Computed values

monoclinic hafnium oxide, substitutional Re impurity at the Hf site (ReHf), total magnetic moment 0 μB for q = -3 and 1 μB for q = -4, metastable configuration at q = -3 by r2SCAN meta-GGA (remark: one charge is never the lowest (negative U); a lower electronic state was found; such barriers missed their lab check, and real ones can be far lower) => classical electron capture barrier at charge -3 from the configuration coordinate diagram 0.01 eV, nonradiative electron capture barrier in the Marcus approximation, charge state -3 before capture 0.01 eV
4H-SiC (P63mc), vacancy of Si, on the quasi-cubic site of Si, net spin 2 μB at charge -2 and 1 μB at charge -3 by DD-r2SCAN (remark: from an extrapolated curve; such barriers missed their lab check, and real ones can be far lower) => classical electron capture barrier at charge -2 from the configuration coordinate diagram 0.06 eV
diamond cubic silicon, substitutional Pt impurity paired with a substitutional Zn impurity (PtSi–ZnSi), N↑ − N↓ equivalent to 0 μB at q = 0 and 1 μB at q = -1 by r2SCAN meta-GGA (remark: such barriers missed their lab check, and real ones can be far lower) => classical electron capture barrier at charge 0 from the configuration coordinate diagram 0.01 eV, nonradiative electron capture barrier in the Marcus approximation, charge state 0 before capture 0.01 eV, Marcus-theory energy barrier to hole capture, initial charge -1 1.12 eV
β-gallium oxide, interstitial C atom (C_i), N↑ − N↓ equivalent to 0 μB at q = +2 and 1 μB at q = +1 by DD-r2SCAN (remark: one charge is never the lowest (negative U); the host also self-traps holes; such barriers missed their lab check, and real ones can be far lower) => ΔE_b for hole capture, q = +1 (classical, from potential energy curves along the configuration coordinate) 1.54 eV
alpha-quartz SiO2 (P3221), Mg on Si's site next to interstitial H, net spin 1 μB at charge -2 and 0 μB at charge -3 by HSE06 hybrid DFT (remark: one charge is never the lowest (negative U); the pair isn't bound at some charges; an unsure charge correction; one vibration describes it poorly; such barriers missed their lab check, and real ones can be far lower) => classical electron capture barrier at charge -2 from the configuration coordinate diagram 0.85 eV, nonradiative electron capture barrier in the Marcus approximation, charge state -2 before capture 0.16 eV, Marcus-theory energy barrier to hole capture, initial charge -3 0.79 eV
wurtzite gallium nitride, substitutional Sc impurity at the Ga site paired with a vacancy on the N sublattice (ScGa–VN), N↑ − N↓ equivalent to 0 μB at q = +1 and 1 μB at q = 0 by r2SCAN meta-GGA (remark: the carrier changes its orbital on the way; such barriers missed their lab check, and real ones can be far lower) => classical electron capture barrier at charge +1 from the configuration coordinate diagram 0.04 eV, nonradiative electron capture barrier in the Marcus approximation, charge state +1 before capture 0.03 eV, ΔE_b for hole capture, q = 0 (classical, from potential energy curves along the configuration coordinate) 0.99 eV, Marcus-theory energy barrier to hole capture, initial charge 0 0.88 eV
beta-silicon nitride (P6_3/m, no. 176), substitutional Re impurity at the Si site (ReSi), total magnetic moment 0 μB for q = -1 and 1 μB for q = -2, metastable configuration at q = -2 by r2SCAN meta-GGA (remark: one charge is never the lowest (negative U); the carrier changes its orbital on the way; from an extrapolated curve; such barriers missed their lab check, and real ones can be far lower) => classical electron capture barrier at charge -1 from the configuration coordinate diagram 0.01 eV